Task: estimate the DFT (PBEsol) result for rhombohedral Cu₅Ge in R32.
Answer: average volume per atom 12 Å³/atom